DFT results

1. MgZnSe2 (P-4m2), In on Zn's site, an ordered alloy: r²SCAN+rVV10 shortest In–Se separation, defect charge +1 2.57 Å, off-center displacement of In (charge state +1) 0.01 Å